Calculated properties

HISS gives AuUSb2 in P4/nmm, tetragonal (remark: not the ground state) a theoretical VBM–CBM gap of 0.00 eV.
HSE gives SnCuPAs in I212121, orthorhombic a theoretical VBM–CBM gap of 0.00 eV.
r²SCAN gives CoAgCu3 in R3m a theoretical VBM–CBM gap of 0.00 eV.
GGA-PBEsol gives ScPt2Si2 in I4/mmm a theoretical VBM–CBM gap of 0.00 eV.